Formula; Space group; Theory; Heat of formation [eV/atom]; expt.
BCT-zinc(II) oxide; -; DFT-r2SCAN; -1.60; ZnO (wurtzite, P63mc): formation enthalpy -83.2 kcal/mol
BiAl3S3; R3m; r2SCAN+rVV10; -0.81; -
Li13Mg3Pd5Ge5Te3; #160; DFT-PBEsol; -0.67; -
Pt2Cu5Be5; P4/nmm; DFT-r2SCAN; -0.33; -
Ir2WO6; P42/mnm; DFT-r2SCAN; -1.38; -
Na2AuBi; #63; r2SCAN+rVV10; -0.41; -
HgBe4Te4Se; #160; DFT-r2SCAN; -0.43; -
SrAl13Bi3Sb10Te; #156; r2SCANh; -0.34; -
Sm4TaN5; #12; DFT-r2SCAN; -1.61; -
Ti3NbC4; #139; DFT-r2SCAN; -0.93; -
ScHf3Zr2CuTe2; #152; r2SCAN+rVV10; -0.59; -
HgS2; #205; DFT-r2SCAN; -0.02; -